Relaxed structures from a DFT study of Si on Hf's site next to Ti on Hf's site in HfO2 (Pca21)

They can include metastable forms and reference structures, such as a clean host or a free molecule. Learned potentials proposed many of the starting structures, and made any amorphous part.

A periodic cell (Hf46O96SiTi), relaxed in HSE06:
144
Lattice="-5.245 -10.0681 5.0615 -5.245 5.0341 -10.1229 5.245 -5.0341 -10.1229" pbc="T T T"
Hf -0.1 -1.087 -17.877
O -1.381 0.201 -16.582
O -1.415 -4.843 -16.444
O -0.7 -2.145 -15.955
Hf -2.451 -6.183 -15.161
Hf 0.145 -3.821 -15.207
Hf -2.426 -1.158 -15.232
Si -4.967 -8.674 -15.127
O -1.214 0.202 -13.979
O -3.827 -5.234 -13.892
O -1.22 -4.837 -13.914
O -3.814 -0.184 -13.906
O -4.554 -7.986 -13.55
O -1.906 -7.235 -13.404
O -4.544 -2.858 -13.381
O 0.673 -2.826 -13.419
O -1.928 -2.161 -13.413
Hf -2.743 -8.963 -12.733
Hf 2.393 -3.847 -12.671
Hf -0.191 -1.155 -12.681
Hf -2.805 1.2 -12.668
Hf -5.383 -6.256 -12.643
Hf -0.193 -6.204 -12.641
Hf -2.803 -3.836 -12.641
O 3.48 -5.129 -11.618
O -4.018 -10.253 -11.458
O -1.412 -9.898 -11.382
O -4.067 -5.208 -11.373
O 1.041 -5.179 -11.356
O -1.493 -4.858 -11.37
O -4.032 -0.09 -11.369
O -1.424 0.212 -11.407
O -3.376 -7.863 -10.97
O -5.968 -7.219 -10.857
O -0.743 -7.23 -10.852
O 1.888 -2.86 -10.856
O -3.367 -2.817 -10.87
O -0.737 -2.171 -10.894
O -5.954 -2.166 -10.809
O -3.293 2.388 -10.825
Hf -5.052 -8.892 -10.164
Hf -2.44 -11.258 -10.116
Hf 0.167 -8.883 -10.112
Hf -2.483 -6.232 -10.119
Hf 2.752 -6.195 -10.129
Hf -5.091 -3.87 -10.092
Hf 0.119 -3.836 -10.104
Hf -2.456 -1.166 -10.126
Hf -5.087 1.204 -10.088
O 4.319 -4.74 -9.195
O -3.824 -10.234 -8.895
O -3.826 -0.189 -8.853
O -1.202 0.169 -8.871
O -1.187 -9.891 -8.835
O -3.828 -5.217 -8.837
O 1.469 -5.161 -8.837
O -1.202 -4.866 -8.838
O -6.453 -4.842 -8.8
O -6.451 0.205 -8.846
O -1.91 -12.233 -8.295
O -4.519 -7.881 -8.341
O 0.747 -7.842 -8.342
O -7.133 -7.233 -8.337
O -1.903 -7.24 -8.331
O 3.372 -7.133 -8.319
O -4.537 -2.851 -8.313
O 0.706 -2.827 -8.322
O -7.199 -2.175 -8.26
O -1.908 -2.197 -8.349
O -4.519 2.17 -8.301
Hf -0.152 -11.261 -7.57
Hf -2.786 -8.911 -7.58
Hf 2.473 -8.841 -7.584
Hf -0.174 -6.202 -7.573
Hf -2.808 -3.854 -7.569
Hf 2.423 -3.799 -7.552
Hf -5.432 -1.188 -7.584
Hf -0.179 -1.169 -7.578
Hf -2.8 1.151 -7.579
Hf -5.453 -6.229 -7.548
Hf -8.136 -3.842 -7.447
O -4.044 -10.265 -6.345
O 1.207 -10.247 -6.308
O -1.413 -9.987 -6.296
O -4.106 -5.198 -6.302
O 1.192 -5.197 -6.305
O -1.449 -4.874 -6.304
O -4.054 -0.184 -6.329
O -1.414 0.173 -6.348
O -6.887 -5.02 -6.244
O -3.32 -7.904 -5.798
O 1.911 -7.883 -5.788
O -0.72 -7.252 -5.814
O -3.353 -2.846 -5.788
O 1.909 -2.848 -5.76
O -6.012 -2.237 -5.82
O -0.723 -2.195 -5.823
O -3.314 2.164 -5.78
O -0.667 -12.466 -5.706
O -5.927 -7.225 -5.728
O -8.664 -2.833 -5.649
Hf -5.054 -8.923 -5.054
Hf -2.44 -11.317 -5.029
Hf 0.167 -8.9 -5.036
Hf -2.45 -6.231 -5.035
Hf -5.077 -3.847 -5.011
Hf 0.155 -3.834 -5.003
Hf -2.453 -1.17 -5.048
Ti -7.565 -6.356 -4.92
O -8.88 -5.34 -3.889
O -3.807 -10.274 -3.797
O -1.175 -9.919 -3.77
O -3.785 -5.222 -3.769
O -6.37 -4.897 -3.764
O -1.183 -4.886 -3.774
O -3.856 -0.194 -3.796
O -1.207 0.206 -3.847
O -4.499 -7.913 -3.26
O -7.097 -7.258 -3.286
O -1.881 -7.241 -3.26
O -4.527 -2.853 -3.254
O -1.881 -2.227 -3.333
O -1.911 -12.231 -3.213
O 0.711 -2.839 -3.225
Hf -2.765 -8.914 -2.521
Hf -5.354 -6.232 -2.504
Hf -0.154 -6.21 -2.491
Hf -2.764 -3.848 -2.515
Hf -0.228 -1.104 -2.455
O -4.027 -10.266 -1.229
O -1.405 -9.892 -1.239
O -4.034 -5.22 -1.235
O -1.425 -4.865 -1.244
O -3.319 -7.887 -0.753
O -3.349 -2.84 -0.75
O -5.953 -7.23 -0.733
O -0.714 -2.206 -0.719
Hf -2.449 -11.22 0.049
Hf -5.064 -8.893 0.014
Hf -2.47 -6.224 0.039
O -3.823 -5.181 1.296
O -3.825 -10.26 1.375
O -4.514 -7.829 1.737
O -4.538 -9.776 3.843

A periodic cell (Hf46O96SiTi, charge -1, net moment 1 μB), relaxed in HSE06:
144
Lattice="-5.245 -10.0681 5.0615 -5.245 5.0341 -10.1229 5.245 -5.0341 -10.1229" pbc="T T T"
Hf -0.124 -1.071 -17.874
O -1.377 0.207 -16.568
O -1.413 -4.833 -16.443
O -0.696 -2.141 -15.947
Hf -2.447 -6.187 -15.155
Hf 0.144 -3.824 -15.199
Hf -2.426 -1.155 -15.224
Si -4.866 -8.772 -15.041
O -1.205 0.196 -13.98
O -3.823 -5.215 -13.894
O -1.218 -4.839 -13.91
O -3.82 -0.18 -13.909
O -4.569 -7.925 -13.489
O -1.925 -7.21 -13.37
O -4.548 -2.857 -13.374
O 0.666 -2.839 -13.399
O -1.932 -2.162 -13.41
Hf -2.757 -8.942 -12.722
Hf 2.394 -3.857 -12.67
Hf -0.19 -1.154 -12.681
Hf -5.388 -6.233 -12.638
Hf -0.189 -6.217 -12.643
Hf -2.799 -3.835 -12.637
Hf -2.817 1.219 -12.644
O 3.481 -5.133 -11.615
O -4.004 -10.266 -11.47
O -1.405 -9.883 -11.373
O -4.061 -5.209 -11.372
O 1.043 -5.182 -11.36
O -1.488 -4.858 -11.369
O -4.038 -0.136 -11.374
O -1.425 0.194 -11.415
O -3.36 -7.877 -10.935
O -3.357 -2.828 -10.857
O -0.735 -2.171 -10.888
O -3.327 2.297 -10.853
O -5.954 -7.211 -10.842
O -0.733 -7.225 -10.836
O 1.896 -2.873 -10.845
O -5.954 -2.164 -10.81
Hf -5.046 -8.895 -10.16
Hf -2.429 -11.261 -10.118
Hf 0.166 -8.9 -10.111
Hf -2.476 -6.234 -10.115
Hf 2.743 -6.201 -10.133
Hf -5.093 -3.866 -10.097
Hf 0.116 -3.839 -10.109
Hf -2.461 -1.158 -10.127
Hf -5.063 1.214 -10.105
O 4.23 -4.726 -9.147
O -3.82 -10.247 -8.902
O -3.827 -0.175 -8.851
O -1.203 0.183 -8.879
O -1.184 -9.903 -8.823
O -3.827 -5.212 -8.844
O 1.442 -5.18 -8.843
O -6.455 -4.851 -8.837
O -1.208 -4.864 -8.841
O -6.449 0.207 -8.846
O -1.912 -12.238 -8.274
O -4.506 -7.892 -8.344
O 0.743 -7.856 -8.334
O -7.138 -7.225 -8.336
O -1.901 -7.238 -8.32
O 3.356 -7.133 -8.309
O -4.541 -2.852 -8.307
O 0.704 -2.84 -8.32
O -1.909 -2.188 -8.347
O -4.516 2.21 -8.319
O -7.197 -2.174 -8.247
Hf -2.779 -8.925 -7.58
Hf 2.475 -8.851 -7.587
Hf -5.441 -6.223 -7.565
Hf -0.169 -6.206 -7.579
Hf -2.801 -3.854 -7.574
Hf 2.438 -3.819 -7.583
Hf -5.429 -1.178 -7.58
Hf -0.175 -1.165 -7.592
Hf -2.794 1.18 -7.573
Hf -0.148 -11.295 -7.543
Hf -8.121 -3.854 -7.451
O -4.039 -10.268 -6.359
O -1.408 0.176 -6.353
O 1.22 -10.263 -6.305
O -1.399 -10.001 -6.29
O -4.055 -5.223 -6.315
O 1.21 -5.209 -6.315
O -6.741 -4.902 -6.292
O -1.426 -4.867 -6.313
O -4.054 -0.179 -6.326
O -3.293 -7.924 -5.788
O 1.917 -7.889 -5.783
O -5.899 -7.242 -5.783
O -0.708 -7.246 -5.809
O -3.354 -2.856 -5.795
O 1.918 -2.858 -5.775
O -5.982 -2.19 -5.782
O -0.719 -2.191 -5.826
O -0.613 -12.501 -5.664
O -3.311 2.151 -5.742
O -8.614 -2.875 -5.608
Hf -5.054 -8.918 -5.073
Hf -5.101 -3.876 -5.05
Hf -2.456 -1.174 -5.059
Hf -2.405 -11.345 -5.023
Hf 0.176 -8.901 -5.038
Ti -7.559 -6.325 -4.969
Hf -2.45 -6.225 -5.049
Hf 0.166 -3.837 -5.021
O -9.053 -5.104 -3.971
O -1.209 0.203 -3.85
O -3.804 -10.285 -3.81
O -1.177 -9.907 -3.777
O -3.814 -5.232 -3.787
O -6.416 -4.889 -3.774
O -1.197 -4.882 -3.789
O -3.857 -0.204 -3.795
O -4.516 -7.919 -3.263
O -1.895 -7.233 -3.26
O -4.554 -2.872 -3.257
O -1.902 -2.228 -3.334
O -1.924 -12.214 -3.19
O -7.141 -7.213 -3.157
O 0.697 -2.84 -3.242
Hf -2.774 -8.914 -2.536
Hf -5.392 -6.239 -2.511
Hf -0.165 -6.204 -2.502
Hf -2.788 -3.858 -2.53
Hf -0.233 -1.11 -2.462
O -1.41 -9.884 -1.252
O -1.429 -4.861 -1.255
O -4.025 -10.269 -1.242
O -4.035 -5.23 -1.24
O -3.313 -7.893 -0.752
O -3.358 -2.848 -0.757
O -5.934 -7.218 -0.695
O -0.726 -2.198 -0.712
Hf -2.447 -11.226 0.032
Hf -5.054 -8.898 0.014
Hf -2.469 -6.221 0.035
O -3.82 -5.188 1.294
O -3.821 -10.266 1.356
O -4.503 -7.835 1.737
O -4.526 -9.791 3.8

A periodic cell (Hf46O96SiTi, charge -2), relaxed in HSE06:
144
Lattice="-5.245 -10.0681 5.0615 -5.245 5.0341 -10.1229 5.245 -5.0341 -10.1229" pbc="T T T"
Hf -0.178 -1.113 -17.77
O -1.41 -4.856 -16.416
O -1.393 0.216 -16.423
O -0.699 -2.157 -15.902
Hf 0.148 -3.859 -15.188
Hf -2.434 -1.166 -15.18
Si -4.818 -8.272 -15.102
Ti -2.349 -6.192 -15.077
O -3.848 -5.22 -13.915
O -1.216 -4.815 -13.882
O -3.826 -0.178 -13.911
O -1.204 0.191 -13.905
O -4.547 -7.846 -13.49
O -1.924 -7.202 -13.387
O -4.542 -2.854 -13.373
O 0.695 -2.855 -13.381
O -1.929 -2.163 -13.365
Hf -2.779 -8.933 -12.668
Hf -0.189 -6.206 -12.655
Hf -2.804 -3.871 -12.667
Hf 2.445 -3.886 -12.652
Hf -0.175 -1.181 -12.651
Hf -5.429 -6.154 -12.648
Hf -2.804 1.191 -12.629
O 3.683 -5.013 -11.505
O -4.041 -10.24 -11.368
O -1.422 -9.886 -11.386
O -4.053 -5.204 -11.378
O 1.131 -5.187 -11.388
O -1.455 -4.859 -11.373
O -4.04 -0.203 -11.382
O -1.413 0.179 -11.387
O -3.358 -7.874 -10.899
O -5.937 -7.193 -10.852
O -0.727 -7.215 -10.842
O -3.335 -2.861 -10.832
O 1.944 -2.868 -10.831
O -5.952 -2.176 -10.843
O -0.708 -2.175 -10.849
O -3.294 2.1 -10.773
Hf -2.455 -11.254 -10.1
Hf -5.079 -8.888 -10.114
Hf 0.186 -8.879 -10.119
Hf -2.471 -6.219 -10.121
Hf 2.809 -6.18 -10.093
Hf 0.145 -3.865 -10.115
Hf -5.08 -3.847 -10.098
Hf -2.464 -1.172 -10.12
Hf -5.074 1.166 -10.087
O -1.204 -9.876 -8.855
O -3.841 -5.226 -8.852
O 1.348 -5.241 -8.862
O -1.233 -4.848 -8.851
O -1.211 0.176 -8.865
O -3.826 -10.246 -8.847
O -6.462 -4.86 -8.847
O 3.909 -4.872 -8.805
O -3.835 -0.207 -8.845
O -6.462 0.157 -8.838
O -1.912 -12.232 -8.263
O -4.525 -7.887 -8.313
O 0.708 -7.901 -8.313
O 3.349 -7.258 -8.309
O -7.15 -7.217 -8.323
O -1.918 -7.215 -8.317
O -4.537 -2.872 -8.297
O 0.719 -2.856 -8.33
O -7.164 -2.207 -8.319
O -1.912 -2.184 -8.321
O -4.544 2.164 -8.288
Hf -0.14 -11.22 -7.598
Hf -2.788 -8.9 -7.573
Hf 2.466 -8.917 -7.555
Hf -5.415 -6.204 -7.579
Hf -0.167 -6.213 -7.588
Hf -8.063 -3.907 -7.554
Hf -2.789 -3.865 -7.584
Hf 2.47 -3.886 -7.62
Hf -0.17 -1.18 -7.599
Hf -2.806 1.177 -7.588
Hf -5.448 -1.199 -7.542
O 1.182 -10.204 -6.359
O -9.082 -5.418 -6.445
O -4.049 -10.253 -6.323
O -1.433 -9.921 -6.319
O -4.008 -5.234 -6.322
O 1.225 -5.219 -6.327
O -6.598 -4.815 -6.31
O -1.397 -4.848 -6.321
O -4.032 -0.189 -6.319
O -1.4 0.188 -6.34
O -3.327 -7.901 -5.772
O 1.92 -7.878 -5.769
O -5.954 -7.208 -5.794
O -0.711 -7.226 -5.79
O -3.323 -2.862 -5.788
O 1.924 -2.864 -5.765
O -5.958 -2.19 -5.782
O -0.698 -2.177 -5.807
O -3.317 2.161 -5.758
O -8.607 -2.847 -5.718
O -0.599 -12.171 -5.647
Hf -5.092 -8.889 -5.064
Hf 0.194 -8.914 -5.062
Hf -7.731 -6.186 -5.062
Hf -2.442 -6.207 -5.054
Hf -5.073 -3.851 -5.061
Hf -2.44 -1.174 -5.055
Hf -2.47 -11.257 -5.028
Hf 0.186 -3.842 -5.041
O -3.839 -10.25 -3.808
O -1.226 -9.849 -3.787
O -3.823 -5.221 -3.79
O -6.442 -4.852 -3.788
O -1.198 -4.861 -3.797
O -3.844 -0.206 -3.797
O -1.211 0.196 -3.825
O -9.022 -5.275 -3.724
O -4.536 -7.897 -3.256
O -1.899 -2.212 -3.303
O -1.932 -12.198 -3.205
O -7.132 -7.233 -3.222
O -1.92 -7.2 -3.242
O -4.546 -2.862 -3.242
O 0.709 -2.852 -3.23
Hf -2.799 -8.886 -2.533
Hf -5.416 -6.215 -2.52
Hf -0.167 -6.206 -2.525
Hf -2.789 -3.846 -2.521
Hf -0.17 -1.132 -2.454
O -4.03 -10.256 -1.291
O -1.413 -9.866 -1.26
O -4.038 -5.219 -1.259
O -1.416 -4.854 -1.257
O -3.334 -7.889 -0.735
O -5.942 -7.191 -0.688
O -3.337 -2.848 -0.733
O -0.69 -2.2 -0.698
Hf -2.453 -11.248 0
Hf -5.072 -8.902 -0.001
Hf -2.448 -6.22 0.015
O -3.833 -10.218 1.209
O -3.835 -5.232 1.262
O -4.541 -7.896 1.833

A periodic cell (Hf46O96SiTi), relaxed in DD-r2SCAN (21.2% exact exchange):
144
Lattice="-5.2256 -10.0338 5.043 -5.2256 5.0169 -10.086 5.2256 -5.0169 -10.086" pbc="T T T"
Hf -0.097 -1.087 -17.805
O -1.364 0.204 -16.515
O -1.398 -4.824 -16.383
O -0.687 -2.133 -15.882
Hf -2.415 -1.155 -15.172
Si -4.947 -8.646 -15.064
Hf -2.439 -6.162 -15.104
Hf 0.149 -3.813 -15.146
O -1.218 -4.818 -13.86
O -3.804 -0.191 -13.854
O -1.214 0.205 -13.924
O -3.816 -5.223 -13.839
O -4.539 -7.965 -13.49
O 0.669 -2.825 -13.355
O -1.902 -7.206 -13.342
O -4.53 -2.857 -13.318
O -1.923 -2.148 -13.349
Hf -2.73 -8.934 -12.682
Hf -5.359 -6.234 -12.593
Hf -0.188 -6.184 -12.592
Hf -2.788 -3.826 -12.592
Hf 2.391 -3.838 -12.62
Hf -0.185 -1.151 -12.632
Hf -2.789 1.193 -12.62
O 3.476 -5.107 -11.566
O -3.992 -10.227 -11.411
O -1.407 0.216 -11.362
O -1.396 -9.86 -11.338
O -4.042 -5.196 -11.329
O 1.047 -5.169 -11.311
O -1.477 -4.838 -11.326
O -4.005 -0.098 -11.325
O -3.356 -7.844 -10.917
O -5.936 -7.19 -10.804
O -0.733 -7.201 -10.799
O 1.889 -2.86 -10.802
O -3.346 -2.817 -10.816
O -5.922 -2.153 -10.756
O -0.725 -2.158 -10.841
O -3.277 2.373 -10.777
Hf -2.429 -11.219 -10.077
Hf -5.032 -8.867 -10.122
Hf 0.169 -8.857 -10.074
Hf -2.471 -6.21 -10.079
Hf 2.743 -6.174 -10.088
Hf -5.07 -3.86 -10.051
Hf 0.121 -3.828 -10.065
Hf -2.444 -1.162 -10.086
Hf -5.064 1.196 -10.05
O 4.292 -4.717 -9.15
O -3.814 -10.207 -8.858
O -1.187 -9.853 -8.8
O -3.82 -5.207 -8.801
O 1.456 -5.152 -8.802
O -6.435 -4.82 -8.762
O -1.203 -4.845 -8.804
O -3.815 -0.195 -8.818
O -6.431 0.208 -8.811
O -1.201 0.172 -8.835
O -1.905 -12.186 -8.252
O -4.504 -7.864 -8.295
O 0.742 -7.824 -8.299
O -7.107 -7.204 -8.295
O -1.899 -7.21 -8.287
O 3.355 -7.103 -8.272
O -4.521 -2.849 -8.268
O 0.703 -2.829 -8.277
O -1.903 -2.184 -8.305
O -4.504 2.154 -8.257
O -7.174 -2.162 -8.217
Hf 2.468 -8.815 -7.553
Hf -5.407 -1.183 -7.554
Hf -0.147 -11.223 -7.541
Hf -2.771 -8.884 -7.549
Hf -5.428 -6.208 -7.518
Hf -0.168 -6.18 -7.544
Hf -2.793 -3.845 -7.539
Hf 2.426 -3.794 -7.53
Hf -0.172 -1.167 -7.548
Hf -2.784 1.142 -7.547
Hf -8.101 -3.831 -7.417
O -4.016 -10.239 -6.317
O 1.213 -10.22 -6.284
O -1.396 -9.949 -6.269
O -4.077 -5.19 -6.276
O 1.202 -5.189 -6.282
O -1.43 -4.852 -6.279
O -4.028 -0.192 -6.302
O -1.397 0.176 -6.319
O -6.846 -4.995 -6.214
O -3.299 -7.887 -5.762
O 1.914 -7.866 -5.752
O -0.708 -7.221 -5.78
O -3.331 -2.847 -5.753
O -5.981 -2.225 -5.786
O -0.71 -2.183 -5.788
O -0.657 -12.423 -5.677
O -5.898 -7.195 -5.692
O 1.914 -2.849 -5.73
O -3.292 2.148 -5.745
O -8.625 -2.83 -5.613
Hf -2.429 -11.277 -5.01
Hf -5.032 -8.897 -5.033
Hf 0.17 -8.873 -5.015
Hf -2.437 -6.208 -5.016
Hf -5.059 -3.842 -4.993
Hf 0.16 -3.826 -4.986
Hf -2.44 -1.168 -5.026
Ti -7.534 -6.33 -4.895
O -8.853 -5.326 -3.871
O -3.796 -10.248 -3.78
O -1.174 -9.882 -3.754
O -3.775 -5.213 -3.754
O -1.183 -4.866 -3.759
O -3.844 -0.201 -3.778
O -1.205 0.21 -3.826
O -6.351 -4.882 -3.748
O -7.074 -7.229 -3.259
O -1.875 -2.214 -3.306
O -1.904 -12.185 -3.191
O -4.486 -7.897 -3.234
O -1.877 -7.211 -3.235
O -4.515 -2.854 -3.231
O 0.706 -2.838 -3.202
Hf -2.75 -8.888 -2.508
Hf -5.33 -6.212 -2.491
Hf -0.15 -6.188 -2.481
Hf -2.75 -3.84 -2.505
Hf -0.221 -1.103 -2.439
O -4.001 -10.239 -1.222
O -1.389 -9.856 -1.231
O -4.008 -5.209 -1.228
O -1.408 -4.844 -1.238
O -3.298 -7.869 -0.737
O -5.922 -7.201 -0.716
O -3.33 -2.838 -0.737
O -0.705 -2.193 -0.698
Hf -5.042 -8.867 0.018
Hf -2.458 -6.202 0.041
Hf -2.438 -11.185 0.051
O -3.813 -5.171 1.292
O -3.813 -10.233 1.375
O -4.497 -7.81 1.742
O -4.515 -9.747 3.841

A periodic cell (Hf46O96SiTi, charge -1, net moment 1 μB), relaxed in DD-r2SCAN (21.2% exact exchange):
144
Lattice="-5.2256 -10.0338 5.043 -5.2256 5.0169 -10.086 5.2256 -5.0169 -10.086" pbc="T T T"
Hf -0.118 -1.07 -17.802
O -1.358 0.211 -16.5
O -1.395 -4.813 -16.38
O -0.682 -2.128 -15.873
Hf -2.413 -1.15 -15.165
Hf -2.433 -6.165 -15.097
Hf 0.15 -3.814 -15.137
Si -4.845 -8.74 -14.979
O -1.215 -4.817 -13.855
O -3.809 -0.187 -13.857
O -1.205 0.202 -13.922
O -3.811 -5.203 -13.841
O -4.552 -7.904 -13.427
O -1.919 -7.179 -13.305
O -4.532 -2.855 -13.31
O 0.663 -2.837 -13.334
O -1.924 -2.148 -13.345
Hf -2.742 -8.912 -12.671
Hf -5.363 -6.209 -12.589
Hf -0.182 -6.195 -12.593
Hf -2.783 -3.825 -12.587
Hf 2.394 -3.846 -12.619
Hf -0.182 -1.149 -12.63
Hf -2.799 1.21 -12.597
O 3.48 -5.11 -11.562
O -3.976 -10.239 -11.421
O -1.405 0.2 -11.368
O -1.387 -9.843 -11.33
O -4.034 -5.197 -11.327
O 1.051 -5.17 -11.314
O -1.47 -4.837 -11.324
O -4.009 -0.142 -11.33
O -3.337 -7.858 -10.88
O -5.92 -7.18 -10.788
O -0.72 -7.194 -10.781
O 1.899 -2.871 -10.79
O -3.333 -2.826 -10.801
O -0.721 -2.156 -10.833
O -5.921 -2.15 -10.755
O -3.308 2.285 -10.805
Hf -2.417 -11.22 -10.079
Hf -5.025 -8.868 -10.118
Hf 0.17 -8.872 -10.072
Hf -2.463 -6.21 -10.074
Hf 2.735 -6.179 -10.091
Hf -5.07 -3.855 -10.055
Hf 0.12 -3.829 -10.069
Hf -2.448 -1.153 -10.086
Hf -5.04 1.205 -10.066
O 4.205 -4.702 -9.101
O -3.809 -10.218 -8.863
O -1.183 -9.863 -8.789
O -3.817 -5.201 -8.807
O 1.432 -5.169 -8.808
O -6.437 -4.827 -8.799
O -1.207 -4.842 -8.806
O -3.817 -0.182 -8.816
O -6.429 0.211 -8.81
O -1.202 0.189 -8.841
O -4.491 -7.873 -8.296
O 0.739 -7.837 -8.289
O -7.11 -7.195 -8.292
O -1.896 -7.206 -8.274
O 3.341 -7.102 -8.261
O -4.525 -2.85 -8.261
O 0.703 -2.839 -8.274
O -1.902 -2.174 -8.301
O -4.501 2.193 -8.274
O -1.906 -12.188 -8.229
O -7.17 -2.16 -8.201
Hf 2.471 -8.824 -7.555
Hf 2.443 -3.813 -7.56
Hf -0.167 -1.16 -7.561
Hf -0.141 -11.254 -7.517
Hf -2.763 -8.896 -7.548
Hf -5.416 -6.199 -7.533
Hf -0.162 -6.182 -7.549
Hf -2.784 -3.844 -7.543
Hf -5.402 -1.172 -7.548
Hf -2.777 1.172 -7.541
Hf -8.085 -3.843 -7.421
O -4.009 -10.242 -6.328
O 1.228 -10.234 -6.28
O -1.38 -9.961 -6.264
O -4.025 -5.212 -6.289
O 1.221 -5.198 -6.292
O -6.703 -4.878 -6.266
O -1.406 -4.844 -6.287
O -4.025 -0.185 -6.299
O -1.389 0.182 -6.323
O -0.694 -7.214 -5.773
O -3.33 -2.854 -5.758
O -0.705 -2.177 -5.79
O -3.269 -7.906 -5.75
O 1.921 -7.871 -5.745
O -5.866 -7.209 -5.746
O 1.925 -2.858 -5.743
O -5.948 -2.177 -5.746
O -3.288 2.135 -5.705
O -0.602 -12.458 -5.635
O -8.572 -2.872 -5.57
Hf -5.031 -8.889 -5.05
Hf -2.393 -11.302 -5.005
Hf 0.18 -8.873 -5.017
Hf -2.436 -6.202 -5.028
Hf -5.077 -3.867 -5.029
Hf 0.172 -3.827 -5.003
Hf -2.441 -1.17 -5.035
Ti -7.532 -6.299 -4.943
O -9.025 -5.093 -3.947
O -3.792 -10.257 -3.792
O -1.175 -9.868 -3.761
O -3.802 -5.22 -3.77
O -6.395 -4.87 -3.758
O -1.194 -4.86 -3.772
O -3.842 -0.209 -3.777
O -1.205 0.208 -3.828
O -1.894 -2.215 -3.307
O -1.916 -12.166 -3.168
O -4.502 -7.9 -3.235
O -1.889 -7.202 -3.233
O -4.537 -2.87 -3.23
O 0.695 -2.839 -3.219
O -7.118 -7.181 -3.125
Hf -2.758 -8.886 -2.523
Hf -5.366 -6.216 -2.497
Hf -0.158 -6.182 -2.491
Hf -2.771 -3.847 -2.518
Hf -0.224 -1.107 -2.445
O -3.998 -10.24 -1.234
O -1.392 -9.846 -1.244
O -4.006 -5.218 -1.233
O -1.409 -4.838 -1.247
O -3.289 -7.874 -0.736
O -5.9 -7.185 -0.676
O -3.335 -2.845 -0.741
O -0.714 -2.183 -0.691
Hf -2.434 -11.189 0.035
Hf -5.031 -8.871 0.017
Hf -2.455 -6.198 0.038
O -3.81 -5.177 1.292
O -3.808 -10.237 1.356
O -4.485 -7.815 1.742
O -4.501 -9.761 3.797
